First-principles data

Within DFT (r2SCAN), Sr2Pa3Hf5N10 [C2/m] (no spin) is found to have a calculated density of 11.67 g/cm^3, a cohesive energy per atom of 6.84 eV/atom and a density of states at the Fermi level of 0.356 per eV per atom.
Within DFT (r2SCAN), MgTi3V2Si2O16 [C2/m] is found to have a calculated density of 3.52 g/cm^3, a decomposition energy ΔEd (compound minus competing phases) of 81 meV atom⁻¹ and a cohesive energy per atom of 6.24 eV/atom.
Within DFT (r2SCAN), In2Ti2Nb2N3 [R-3m] is found to have a calculated density of 7.47 g/cm^3, a cohesive energy per atom of 5.76 eV/atom and a density of states at the Fermi level of 0.323 per eV per atom.
CsScO2 [P4/nmm] was studied in r2SCAN+rVV10, where its calculated density equals 4.62 g/cm^3, its decomposition energy ΔEd (compound minus competing phases) equals 3 meV atom⁻¹ and its cohesive energy per atom equals 5.63 eV/atom.